Computed values

formula, space group, system, functional, result
Pd4Au3In2, C2/m, -, DFT (r2SCAN), "density of states N(E) averaged over approximately EF ± 0.4 eV 0.315 states/eV per atom; isotropic shear modulus μ (Hill approximation) 34.77 GPa; Young's modulus E in the Hill approximation 96.87 GPa; Hill-averaged Poisson ratio 0.393; speed of sound (longitudinal, polycrystalline) 3.799 km/s; transverse acoustic velocity vT in polycrystalline form 1.595 km/s"
Sc4Pd2AuGa, R-3m, -, DFT (r2SCAN), density of states N(E) averaged over approximately EF ± 0.4 eV 0.648 states/eV per atom
Mg3Au, P63cm, "In substituting for Au, 1 in 6", r²SCAN+SOC, density of states N(E) averaged over approximately EF ± 0.4 eV 0.265 states/eV per atom
TiAg3Zn12, P4/mmm, "Au_Ag (site 1 of 2), 1 in 6", r²SCAN+SOC, density of states N(E) averaged over approximately EF ± 0.4 eV 0.288 states/eV per atom
MnFe6Pt2Ni, P4mm, -, TM, density of states N(E) averaged over approximately EF ± 0.4 eV 0.871 states/eV per atom; spin polarization near the Fermi level -24.74 %; largest atomic spin magnetic moment 2.989 μB
NbSn2Te3SSe2, Cm, -, rev-vdW-DF2, density of states N(E) averaged over approximately EF ± 0.4 eV 0.386 states/eV per atom
Ta3Mo2, I4/mmm, -, DFT (r2SCAN), density of states N(E) averaged over approximately EF ± 0.4 eV 0.862 states/eV per atom
Sr4Nb3O10, I4/mmm, -, hybrid DFT (HSE06), density of states N(E) averaged over approximately EF ± 0.4 eV 0.197 states/eV per atom
Y5Ge3, Fmmm, "In_Ge (9-fold site), 1 in 12", DFT (r2SCAN), density of states N(E) averaged over approximately EF ± 0.4 eV 0.861 states/eV per atom
BaPd3Ga2, P6/mmm, "Al substituting for Ga, 1 in 12", r²SCAN+SOC, density of states N(E) averaged over approximately EF ± 0.4 eV 0.309 states/eV per atom
NiCu2Al2, R3m, "Sn_Al (next to 6 Al and 6 Cu), 1 in 14", DFT (r2SCAN), density of states N(E) averaged over approximately EF ± 0.4 eV 0.465 states/eV per atom
NbW2MoCo8, P3m1, "Mo_W^{×} (next to 12 Co, 1 Mo and 3 W), 36-atom cell", rev-vdW-DF2, density of states N(E) averaged over approximately EF ± 0.4 eV 1.524 states/eV per atom
Ti3Ni4, R-3, "Rh_Ti, 1 in 12", DFT-PBEsol, density of states N(E) averaged over approximately EF ± 0.4 eV 0.848 states/eV per atom
W2Ru3Ir3, Pm, -, SOGGA11, density of states N(E) averaged over approximately EF ± 0.4 eV 0.550 states/eV per atom
Ti5Te4, I4/m, -, DFT-PBEsol, density of states N(E) averaged over approximately EF ± 0.4 eV 0.827 states/eV per atom
Y2IrNi, Fm-3m, "V_Ni^{×}, 32-atom cell", mBEEF, density of states N(E) averaged over approximately EF ± 0.4 eV 0.529 states/eV per atom